Calculated properties

According to SCAN, CsFeO6I (space group #149) (at 5 GPa) has a total magnetic moment per atom of 0.22 μB/atom.
At the DFT (PBEsol) level, Co3CuAl2 (space group #156) (at 4.5 GPa) shows a total magnetic moment per atom of 0.57 μB/atom.
At the revTPSS level, cubic SrVO3 (space group Pm-3m) (+4.5% shear strain between [110] and [001]) (remark: doubtful: the k-mesh, or the interpolation on it, may be too coarse) shows a total magnetic moment per atom of 0.07 μB/atom.
According to DFT (PBEsol), Cr8Co (space group #139) (+1.2% uniaxial strain along [100]) has a total magnetic moment per atom of 0.26 μB/atom.
At the rev-vdW-DF2 level, vanadium diselenide (space group #160) (at 0.5 GPa) shows a total magnetic moment per atom of 0.27 μB/atom.
According to SCAN+rVV10, Co2GaGe (space group #225) (+0.75% uniaxial strain along [111]) has a total magnetic moment per atom of 0.37 μB/atom.
At the r²SCAN+D3(BJ) level, Ca3Fe2O5Br2 (space group #139) shows a total magnetic moment per atom of 0.78 μB/atom.
At the r²SCAN+D3(BJ) level, VPt2Se3Te3 (space group P3m1) shows a total magnetic moment per atom of 0.18 μB/atom.
At the HSE06 hybrid DFT level, SrFe2Se4 (space group #87) (+2.4% biaxial strain in the (001) plane) shows a total magnetic moment per atom of 0.86 μB/atom.
At the AM05 level, Mn2CuGe (space group P4/mmm) (spins up-up-down-down) shows a total magnetic moment per atom of 0.00 μB/atom.
At the LDA (VWN) level, VIrCoNi (space group #47) shows a total magnetic moment per atom of 0.17 μB/atom.
At the BEEF-vdW level, Fe4Co6MnPd5 (space group #2) shows a total magnetic moment per atom of 1.62 μB/atom.
At the DFT (PBEsol) level, MgNiSn2O6 (space group #146) (spins alternating (0001) planes) shows a total magnetic moment per atom of 0.00 μB/atom.
At the r²SCAN+rVV10 level, Cr2S2ClI (space group Pmm2) shows a total magnetic moment per atom of 1.00 μB/atom.
According to PBEsol+SOC, DySH (space group #187) has a total magnetic moment per atom of 1.63 μB/atom.
At the AM05 level, MgTi3Fe4 (space group #166) shows a total magnetic moment per atom of 0.21 μB/atom.
At the BEEF-vdW level, RuCo4NiAl2 (space group #166) shows a total magnetic moment per atom of 0.89 μB/atom.
At the r2SCAN meta-GGA level, MoCo7 (space group #47) (on the lattice of FeCo7) shows a total magnetic moment per atom of 1.51 μB/atom.
According to TPSS, V3GaC (space group #221) (on the lattice of Ti3GaC) has a total magnetic moment per atom of 0.51 μB/atom.
At the WC level, Ba2MnZn2As2O2 (space group #139) (spins ferromagnetic) shows a total magnetic moment per atom of 0.51 μB/atom.
At the DFT (PBEsol) level, MnFe2Si3 (space group #65) shows a total magnetic moment per atom of 0.67 μB/atom.
At the LAK level, SrCaFePbO6 (space group #216) shows a total magnetic moment per atom of 0.40 μB/atom.
According to r2SCAN meta-GGA, CrFe5Al4 (space group #123) (remark: doubtful: the cell isn't fully relaxed) has a total magnetic moment per atom of 0.19 μB/atom.
According to r²SCAN+rVV10, Mn2V3AlS8 (space group #166) has a total magnetic moment per atom of 0.29 μB/atom.